First-principles data

ordered Hf0.5Ti0.5Si2 (010) surface (space group Amm2), film thickness 3.6 Å | DFT-PBEsol | E_surf: 2.2 J m⁻²
Y2ScAlO6 (11-20) surface (space group P-6m2), film thickness 3.5 Å | DFT-PBEsol | mean NN distance: 1.946 Å | vertical distance between the film's topmost and bottommost nuclei: 2.283 Å | minimum nearest-neighbour distance: 1.777 Å
Li2AuCd (space group Fm-3m), In on the Cd site, 1 of 8 replaced | DFT (LDA) | density of states within about 0.4 eV of the Fermi energy: 0.293 states/eV per atom
Li4MgHg2Ge (space group R3m), Al on the Hg site (8-fold site), 1 of 8 replaced | DFT-PBEsol | substitutional energy: 0.8 eV
ZrSnS4 (space group C2/m), 2D sheet, 1 ML | DFT (LDA) | energy of cleavage: 0.3 J m⁻²
HgCdSeTe (space group Pmm2) | DFT-PBE | V/N: 33 Å3/atom
ScAlN2 (space group R-3m), neutral Al vacancy, 28-atom cell | DFT-PBE | computed maximum gap around the Fermi energy: 1.229 eV | computed highest occupied to lowest unoccupied eigenvalue gap: 0.000 eV
PdNiBi2 (space group P-3m1) | DFT-PBEsol | lattice parameter along the a axis: 4.186 Å | unit-cell edge length c: 5.408 Å | crystallographic density D_x: 11.80 g/cm³ | mean NN distance: 2.713 Å | minimum nearest-neighbour distance: 2.704 Å